First-principles data

According to HSE06, a (100) film of CoZnSn (about 10 Å thick (on the ordered crystal's own axes), with Fe for the outermost Co) has a spin polarization near E_F of -0.35 % and a largest local spin magnetic moment μ_spin of 2.894 μ_B.